Calculations on the initial uptake of pentakis(dimethylamido)tantalum after the inhibitor acetylacetone (enol) (100 Pa; a layer with a one-molecule gap in each cell wherever it stays) on pristine Cu(111) compared to a-SiO₂ with a surface OH density of 4.1 per nm² (precursor at 10 Pa) with transition-state theory on r2SCAN+rVV10 (no better than guessing on published processes) (remark: this method missed its lab check on sticking probabilities; first steps on ideal surfaces, not a film's selectivity; one patch of a glass that a learned potential made; the slab has a lower form; this approach missed its lab check on selectivity; uptake on Cu(111) may be too high) yield an orders of magnitude by which uptake on Cu(111) is faster than on SiO₂ at 150 °C of -1.4, an orders of magnitude by which uptake on Cu(111) is faster than on SiO₂ at 250 °C of -2.2 and an orders of magnitude by which uptake on Cu(111) is faster than on SiO₂ at 350 °C of -2.7.